Computed values

cubic AlGaLiNi (space group F-43m, #216), spin-orbit: if heavy; r²SCAN; 300 K resistivity of 8-nm-wide square nanowires from r2SCAN, corrected for spin-orbit interaction where applicable: 15.6 micro-ohm cm